LDA gives the point defect As_Ge in zinc-blende Sn0.5Ge0.5 (x_As = 25%) (remark: doubtful) an electronic density of states near the Fermi level (within about 0.4 eV) of 0.270 states/eV per atom. PBE gives In substituting for Si in WSiC2 [P63mc] (1 in 8) an electronic density of states near the Fermi level (within about 0.4 eV) of 0.375 states/eV per atom. TPSS gives C40 vanadium disilicide [P6_222] an electronic density of states near the Fermi level (within about 0.4 eV) of 0.460 states/eV per atom. r²SCAN gives P substituting for As in rock-salt YAs [Fm-3m] (1 in 16) an electronic density of states near the Fermi level (within about 0.4 eV) of 0.075 states/eV per atom. r²SCAN predicts that the point defect Bi_Ge in Cu2GeSe3 (copper germanium selenide) [Cm] (1 of 5 replaced) has an electronic density of states near the Fermi level (within about 0.4 eV) of 0.205 states/eV per atom. PBEsol gives a neutral P-on-N antisite (site 1 of 5) in Ga3Al3N5P [P3m1] (36-atom cell) an electronic density of states near the Fermi level (within about 0.4 eV) of 0.105 states/eV per atom. LDA gives the point defect Al_Cu in SnCuO2 [P4mm] (1 of 8 replaced) an electronic density of states near the Fermi level (within about 0.4 eV) of 0.322 states/eV per atom. r²SCAN gives a neutral Pt vacancy in ZrPtGe2 [Pmn21] (32-atom cell) an electronic density of states near the Fermi level (within about 0.4 eV) of 0.357 states/eV per atom. LDA predicts that the point defect Hg_In in AgInOSe [I2_12_12_1] (x_Hg = 25%) has an electronic density of states near the Fermi level (within about 0.4 eV) of 0.285 states/eV per atom. PBE gives the point defect Fe_Co (next to 9 Co and 3 Ni) in Co3Ni2Cu [P-3m1] (x_Fe = 16.7%) an electronic density of states near the Fermi level (within about 0.4 eV) of 1.035 states/eV per atom, a DOS spin polarization near EF of -63.01 %, a total magnetic moment per cell of 13.25 μ_B and a maximum spin magnetic moment on a single atom of 2.590 μ_B. LDA gives the point defect Ge_Al in TiCuAl4 [I4/mmm] (x_Ge = 6.25%) (remark: doubtful) an electronic density of states near the Fermi level (within about 0.4 eV) of 0.667 states/eV per atom. optB88-vdW gives WZrS2Te2 [P-6m2] an electronic density of states near the Fermi level (within about 0.4 eV) of 0.570 states/eV per atom. PBE gives Cd substituting for Al (site 1 of 4) in RhCo3Ni4Al8 [P4/mmm] (6.25% Cd) an electronic density of states near the Fermi level (within about 0.4 eV) of 0.496 states/eV per atom. PBEsol predicts that In3GaN2As2 [Pm] has an electronic density of states near the Fermi level (within about 0.4 eV) of 0.132 states/eV per atom and an enthalpy of mixing ΔH_mix from the Pmc21 end members In2NAs and Ga2NAs of 50.95 meV atom⁻¹. PBEsol gives In2AsN [P-4m2] (remark: doubtful) an electronic density of states near the Fermi level (within about 0.4 eV) of 0.165 states/eV per atom. LDA gives the point defect B_i^{×} in NaGa4 [I4/mmm] (25-atom host supercell) an electronic density of states near the Fermi level (within about 0.4 eV) of 0.278 states/eV per atom. r2SCAN+D4 gives AgSe3 [Im-3m] (remark: doubtful) an electronic density of states near the Fermi level (within about 0.4 eV) of 0.493 states/eV per atom. PBEsol gives the point defect Al_V^{×} in vanadium aluminum carbide MAX phase [P6_3/mmc] (32-atom host supercell) an electronic density of states near the Fermi level (within about 0.4 eV) of 0.514 states/eV per atom. PBEsol predicts that the point defect Sb_As in Rh2As [Fm-3m] (1 of 8 replaced) has an electronic density of states near the Fermi level (within about 0.4 eV) of 0.401 states/eV per atom. r²SCAN predicts that ZrTa7C8 [P2/m] has an electronic density of states near the Fermi level (within about 0.4 eV) of 0.301 states/eV per atom. PBEsol gives the point defect Hf_Nb in NbMoCN [P3m1] (1 of 9 replaced) an electronic density of states near the Fermi level (within about 0.4 eV) of 0.362 states/eV per atom. LAK gives the point defect O_C in Nb2CSn MAX phase (x_O = 25%) an electronic density of states near the Fermi level (within about 0.4 eV) of 0.462 states/eV per atom. LDA gives the point defect V_Ge^{×} (next to 3 Ge and 1 Si) in Ge3Si2C [P3m1] (24-atom host supercell) (remark: doubtful) an electronic density of states near the Fermi level (within about 0.4 eV) of 0.244 states/eV per atom. PBE gives Sc substituting for Hf in SrHfSb4 [Aem2] (1 in 4) an electronic density of states near the Fermi level (within about 0.4 eV) of 0.459 states/eV per atom. PBE predicts that NiAs-type zirconium monotelluride(11-20) surface (film 5.6 angstroms in thickness) has an electronic density of states near the Fermi level (within about 0.4 eV) of 0.731 states/eV per atom. PBEsol gives Mo substituting for V in VTaNbC3 [P3m1] (1 in 4) an electronic density of states near the Fermi level (within about 0.4 eV) of 0.393 states/eV per atom. PBEsol gives GaFe3O6 [R3] an electronic density of states near the Fermi level (within about 0.4 eV) of 0.653 states/eV per atom, a DOS spin polarization near EF of -60.84 %, a maximum spin magnetic moment on a single atom of 3.751 μ_B and an enthalpy of mixing ΔH_mix from the R-3c end members Fe2O3 and Ga2O3 of 79.28 meV atom⁻¹. r²SCAN gives the point defect C_i^{×} in 3R-calcium disilicide (biaxially strained by -1.2% in the (0001) plane, cell of 48 atoms) (remark: doubtful: the average over energy may be far from the value at the Fermi level itself, and can even change the other way) an electronic density of states near the Fermi level (within about 0.4 eV) of 0.151 states/eV per atom. RPBE predicts that the point defect H_i^{×} in ordered W0.75Mo0.25Si2 [C2/m] (36-atom host supercell) has an electronic density of states near the Fermi level (within about 0.4 eV) of 0.131 states/eV per atom. revPBE gives Ni6CuIn5 [Pmm2] an electronic density of states near the Fermi level (within about 0.4 eV) of 0.522 states/eV per atom. PBE predicts that the point defect In_Ta in a sheet of TaS2 (tantalum(IV) sulfide) (x_In = 8.33%) has an electronic density of states near the Fermi level (within about 0.4 eV) of 0.439 states/eV per atom. r2SCAN+rVV10 gives the point defect Sb_Se (site 1 of 6) in PdTaNbSe6 [Cm] (1 of 30 replaced) an electronic density of states near the Fermi level (within about 0.4 eV) of 0.238 states/eV per atom.